{"formula": "HCOOH(ad) → CHOH(ad) + O(ad) on EtCp/Ru(0001) (EtCp precoverage 1.3 × 10¹⁴ cm⁻²)", "case": "periodic surface cell of 1.59 square nanometres", "xc": "harmonic transition-state theory on RPBE//rev-vdW-DF2", "log10 of the forward rate constant in s⁻¹ at 200 °C": 2.5, "log10 of the forward rate constant in s⁻¹ at 300 °C": 4.2, "log10 of the forward rate constant in s⁻¹ at 400 °C": 5.4}
{"formula": "the reaction MoOCl4* → MoOCl3* + Cl* on Mo(110) precovered with 5.3 Cl per nm²", "case": "1.12 nm² cell", "xc": "harmonic transition-state theory on RPBE//rev-vdW-DF2", "remark": "the layer rearranges into a higher form than its reference, and a lower one may exist; it may split as it lands", "log10 of the forward rate constant in s⁻¹ at 200 °C": 7.4, "log10 of the forward rate constant in s⁻¹ at 300 °C": 8.4, "log10 of the forward rate constant in s⁻¹ at 400 °C": 9.0, "log10 of the reverse rate constant in s⁻¹ at 300 °C, per site at unit coverages": 4.8}
{"formula": "Rh(acac)3* → Rh(CH3C(O)CHC(CH2)O)(acac)2* + H* on Rh(111)", "case": "acac: acetylacetonate", "xc": "harmonic transition-state theory on RPBE//rev-vdW-DF2", "remark": "the reactant is unbound in this method, so this means little", "log10 of the forward rate constant in s⁻¹ at 200 °C": 8.9, "log10 of the forward rate constant in s⁻¹ at 300 °C": 9.6, "log10 of the forward rate constant in s⁻¹ at 400 °C": 10.1}